r²SCAN+rVV10 gives lead magnesium cadmium oxide (PbMgCdO4) in Imma a formation energy of -1.70 eV per atom.

HSE06 gives GaSiO3 in P1 a calculated band gap of 4.59 eV.

r²SCAN+rVV10 gives SeOF2 in Pca21 a hole self-trapping energy of 0.61 eV, a depth of the self-trapped hole's level of 2.42 eV and a hole hopping barrier of 0.309 eV.

the study of doping limits (r²SCAN, against HSE06's band edges) gives cesium thulium cadmium telluride (CsTmCdTe3) in Cmcm a n-type doping limit below the conduction-band bottom of 0.50 eV and a p-type doping limit above the valence-band top of -0.31 eV.

r²SCAN gives yttrium indium telluride (YInTe2) in R-3m a volume of 34.1 Å³ per atom.

PBEsol predicts that Ti3SbH in Pm-3m has a volume of 13.8 Å³ per atom.

HSE06 predicts that RuAs3O7 in Cmcm has a calculated band gap of 0.00 eV.

r²SCAN predicts that the intermetallic ScNi5 (10-10) surface in P6/mmm (remark: on the ScNi side of (10−10), with the saddle 0.63 eV below the gas) has a barrier to splitting gaseous H2O in r2SCAN of 0.00 eV.

r²SCAN+rVV10 predicts that ordered ZnTe0.75Se0.25 in Pmm2 has a formation energy of -0.59 eV per atom.

HSE06+MBD-FI (on r²SCAN+rVV10's structures) predicts that bismuth tin telluride (Bi2Sn3Te6) in R-3m (scheme: MBD-FI, parts: layers) has an exfoliation energy in HSE06+MBD-FI of 14.2 meV/Å².

r²SCAN gives HfTi2Sn in Cmcm a volume of 19.3 Å³ per atom.

r²SCAN predicts that the (103) surface of HgBeTe2 in I-42d has a surface energy of 0.37 J/m².

r²SCAN predicts that cobalt aluminum silicide (Co5Al4Si) in P4/mmm (remark: the magnetic order is undecided) has a magnetic moment of 0.17 μB per atom.

r²SCAN+rVV10 gives Hf(CN2)2 in Pbcn a volume of 15.0 Å³ per atom.

r²SCAN predicts that tantalum germanide (TaGe) in P213 has a volume of 16.7 Å³ per atom.

r²SCAN gives ReGa31Sb8As24 in R3m a bulk modulus of 67 GPa.

r²SCAN+rVV10 gives the Tl2Ag2GeTe4 (001) surface in Ibam an ionization energy of 4.09 eV.

r²SCAN predicts that calcium gallium nitride (Ca6GaN5) in P63/mcm has a magnetic moment of 0.00 μB per atom.

r²SCAN gives the (210) surface of MoRhP in Pnma a work function of 4.63 eV.

HSE06 gives rubidium aluminum fluoride (RbAlF4) in P4/mbm a calculated band gap of 9.65 eV.

r²SCAN gives TbPt2Sn in P63/mmc (face: (0 0 1)) a surface energy of the lowest termination of (001) of 1.07 J/m² and a work function of the lowest termination of (001) of 4.60 eV.

r²SCAN gives Hf2TiC2 in C2/m a shear modulus of 123 GPa and a Young's modulus of 298 GPa.

r²SCAN+U gives a neutral vacant oxygen site in copper magnesium vanadium oxide (CuMg2V2O8) in P21/c a change of the net moment by a vacancy of -2 μB.

r²SCAN gives CePt2Au3 in P6/mmm (remark: the magnetic order is undecided) a magnetic moment of 0.00 μB per atom.

r²SCAN predicts that V5Si2B in I4/mcm has a volume of 11.9 Å³ per atom.

r²SCAN gives Ba2La2O5 in C2/m a volume of 19.7 Å³ per atom.

HSE06 gives Sn6SiO8 in F-43m a calculated band gap of 2.25 eV.

r²SCAN predicts that HfAu2 in Immm has a density of 17.27 g/cm³, an energy above competing phases of -40 meV/atom, a cohesive energy of 5.00 eV/atom and a states at Fermi level of 0.34 per eV per atom.

r²SCAN predicts that protactinium nitride (PaN) in Fm-3m has a volume of 15.1 Å³ per atom.

HSE06 gives Cs2MgFe(CN)6 in Fm-3m a calculated band gap of 5.82 eV.

r²SCAN predicts that the (20-1) surface plane of yttrium copper telluride (YCu2Te3) in C2/m has an adsorption energy of whole H2O in r2SCAN of -0.88 eV.

r²SCAN gives the (100) surface of FeVTe2 in P21/c a work function of 4.69 eV.